Q: What does DFT-HSE06 give for P on Si's site next to interstitial C in 4H-SiC (space group P63mc) (4H polytype, charge 0, spin 1/2, on the hexagonal site of Si, about Cs symmetry, nucleus: Si with 5 C at 1.86 to 2.21 Å, 2.21 Å from the atom with the most spin, mean of 2 alike) (remark: the isotropic part lacks core polarization)?
A: The isotropic hyperfine constant a(²⁹Si) is -46.1 MHz and the ²⁹Si anisotropic HFCC A_aniso (A∥ = A_iso + 2A_aniso) is -3.08 MHz.

Q: What does DFT-HSE06 give for a substitutional Pd dopant in diamond cubic Si (space group #227) (charge +1, spin 1/2, about C3v symmetry, nucleus: Si with 3 Si at 2.34 Å and 1 Pd at 2.40 Å, with the most spin) (remark: the isotropic part lacks core polarization)?
A: The isotropic hyperfine constant a(²⁹Si) is -101 MHz and the ²⁹Si anisotropic HFCC A_aniso (A∥ = A_iso + 2A_aniso) is -37.1 MHz.